crystal	space group	theory	resistivity–mean free path product in the basal plane [10⁻¹⁶ Ω m²]	product of resistivity and electron mean free path along the c direction [10⁻¹⁶ Ω m²]
AlRuY₂	P4/mmm	r²SCAN	15.67	14.21
InSi₂	R3̄m	r²SCAN	19.31	8.527